First-principles data

With r2SCAN on HSE06 geometries, we obtain for F on O's site next to N on O's site in ZrSiO4 (I41/amd) (charge -1, spin 1/2, about Cs symmetry, nucleus: O with 1 Si at 1.61 Å and 2 Zr at 2.15 to 2.18 Å, 2.15 Å from the atom with the most spin) (remark: this charge is never the stable one; the sign means little, as η is near 1) a ¹⁷O quadrupolar coupling constant CQ of -2.62 MHz.
With r2SCAN on HSE06 geometries, we obtain for Ca on Al's site next to La on Al's site in α-Al2O3 (R-3c) (charge 0, spin 1/2, about C1 symmetry, nucleus: O with 3 Al at 1.86 to 1.96 Å and 1 Ca at 2.47 Å, with the most spin) a ¹⁷O quadrupolar coupling constant CQ of -5.94 MHz and a spin density integrated over the atom's Voronoi cell of 0.429 electrons.
Calculations on a complex of a substitutional Al impurity at the Ge site and a substitutional Al impurity at the Ge site (Al_Ge–Al_Ge) in rutile GeO2 (charge -1, spin 1/2, about Cs symmetry, nucleus: O with 2 Ge at 1.85 to 1.88 Å and 1 Al at 1.88 Å, 2.65 Å from the atom with the most spin, mean of 2 alike) with r2SCAN on HSE06 geometries yield a ¹⁷O quadrupolar coupling constant CQ of 5.89 MHz and a spin density integrated over the atom's Voronoi cell of 0.037 electrons.
Calculations on a substitutional Zn impurity at the Zr site (Zn_Zr) in monoclinic ZrO2 (charge -1, spin 1/2, about C1 symmetry, nucleus: O with 3 Zr at 2.15 to 2.24 Å and 1 Zn at 2.34 Å, 2.61 Å from the atom with the most spin) with r2SCAN on HSE06 geometries (remark: this charge is never the stable one) yield a ¹⁷O quadrupolar coupling constant CQ of -1.19 MHz and a spin density integrated over the atom's Voronoi cell of 0.047 electrons.
With r2SCAN on HSE06 geometries, we obtain for a complex of a substitutional N impurity at the O site and H at an interstitial site (N_O–H_i) in rock-salt MgO (charge -1, spin 1/2, about Cs symmetry, nucleus: O with 1 H at 1.92 Å and 6 Mg at 2.04 to 2.25 Å, 1.92 Å from the atom with the most spin) (remark: this charge is never the stable one) a ¹⁷O quadrupolar coupling constant CQ of -0.43 MHz and a spin density integrated over the atom's Voronoi cell of 0.116 electrons.
Calculations on a complex of a substitutional Ga impurity at the Hf site and a substitutional Y impurity at the Hf site (Ga_Hf–Y_Hf) in ordered Hf0.5Zr0.5O2 (Pc, #7) (polar orthorhombic phase, Hf and Zr in alternate (001) planes, charge -1, spin 1/2, about C1 symmetry, nucleus: O with 1 Zr at 2.06 Å, 1 Hf at 2.10 Å and 1 Y at 2.15 Å, 2.92 Å from the atom with the most spin) with r2SCAN on HSE06 geometries (remark: a lower, rearranged state exists) yield a ¹⁷O quadrupolar coupling constant CQ of 1.48 MHz and a spin density integrated over the atom's Voronoi cell of 0.027 electrons.
Calculations on a complex of a substitutional N impurity at the O site and a substitutional Zn impurity at the Ga site (N_O–Zn_Ga) in β-Ga2O3 (C2/m, #12) (charge +3, spin 1/2, on the Ga site with 4 O at a mean 1.84 Å and the O site with 3 Ga at a mean 1.91 Å, about Cs symmetry, nucleus: O with 1 Zn at 1.92 Å and 3 Ga at 1.94 to 2.00 Å, 2.6 Å from the atom with the most spin) with r2SCAN on HSE06 geometries yield a ¹⁷O quadrupolar coupling constant CQ of -1.57 MHz and a spin density integrated over the atom's Voronoi cell of 0.026 electrons.
With r2SCAN on HSE06 geometries, we obtain for a complex of a substitutional F impurity at the O site and H at an interstitial site (F_O–H_i) in cubic Y2O3 (Ia-3, #206) (charge -1, spin 1/2, about C1 symmetry, nucleus: O with 4 Y at 2.22 to 2.30 Å, 4.05 Å from the atom with the most spin) (remark: the sign means little, as η is near 1) a ¹⁷O quadrupolar coupling constant CQ of 0.92 MHz.
Calculations on a complex of a substitutional Lu impurity at the Hf site and Cu at an interstitial site (Lu_Hf–Cu_i) in monoclinic HfO2 (P2_1/c, #14) (charge -1, spin 1/2, about C1 symmetry, nucleus: O with 4 Hf at 2.08 to 2.30 Å and 1 Cu at 2.22 Å, 2.22 Å from the atom with the most spin) with r2SCAN on HSE06 geometries (remark: this charge is never the stable one) yield a ¹⁷O quadrupolar coupling constant CQ of 1.22 MHz and a spin density integrated over the atom's Voronoi cell of 0.074 electrons.
With r2SCAN on HSE06 geometries, we obtain for Fe on La's site in hexagonal La2O3 (P-3m1) (charge +2, spin 7/2, about Cs symmetry, nucleus: O with 1 Fe at 1.91 Å and 3 La at 2.48 to 2.62 Å, 1.91 Å from the atom with the most spin, mean of 2 alike) a ¹⁷O quadrupolar coupling constant CQ of -1.76 MHz and a spin density integrated over the atom's Voronoi cell of 0.218 electrons.
Calculations on Os on Ti's site in tetragonal SrTiO3 (I4/mcm) (charge 0, spin 1, about C1 symmetry, nucleus: O with 1 Ti at 1.93 Å, 1 Os at 2.00 Å and 4 Sr at 2.72 to 2.81 Å, 2.0 Å from the atom with the most spin) with r2SCAN on HSE06 geometries (remark: some of the distortion may be the host's own) yield a ¹⁷O quadrupolar coupling constant CQ of -3.86 MHz and a spin density integrated over the atom's Voronoi cell of 0.056 electrons.
With r2SCAN on HSE06 geometries, we obtain for a complex of a substitutional N impurity at the O site and Li at an interstitial site (N_O–Li_i) in alpha-quartz SiO2 (charge +1, spin 1/2, about C1 symmetry, nucleus: O with 2 Si at 1.59 to 1.62 Å, 2.75 Å from the atom with the most spin) a ¹⁷O quadrupolar coupling constant CQ of -4.92 MHz and a spin density integrated over the atom's Voronoi cell of 0.031 electrons.
With r2SCAN on HSE06 geometries, we obtain for a complex of a substitutional Y impurity at the Hf site and H at an interstitial site (Y_Hf–H_i) in zircon-type HfSiO4 (charge -1, spin 1/2, about C1 symmetry, nucleus: O with 1 Si at 1.62 Å, 1 Hf at 2.14 Å and 1 Y at 2.25 Å, 1.99 Å from the atom with the most spin) (remark: this charge is never the stable one) a ¹⁷O quadrupolar coupling constant CQ of -2.73 MHz and a spin density integrated over the atom's Voronoi cell of 0.072 electrons.
With r2SCAN on HSE06 geometries, we obtain for Cr on Ti's site in rutile TiO2 (P42/mnm) (charge +1, spin 1/2, about C1 symmetry, nucleus: O with 1 Cr at 1.84 Å and 2 Ti at 2.01 to 2.06 Å, 1.84 Å from the atom with the most spin) a ¹⁷O quadrupolar coupling constant CQ of -2.91 MHz and a spin density integrated over the atom's Voronoi cell of -0.002 electrons.
Calculations on a complex of a substitutional Al impurity at the In site and a substitutional Mo impurity at the In site (Al_In–Mo_In) in c-In2O3 (charge +1, spin 1, on the In site with 6 O at a mean 2.18 Å and the In site with 6 O at a mean 2.19 Å, about C1 symmetry, nucleus: O with 1 Mo at 2.01 Å, 1 Al at 2.15 Å and 2 In at 2.25 to 2.28 Å, 2.01 Å from the atom with the most spin) with DD-PBE0 on HSE06 geometries (remark: the sign means little, as η is near 1) yield a ¹⁷O quadrupolar coupling constant CQ of -2.63 MHz.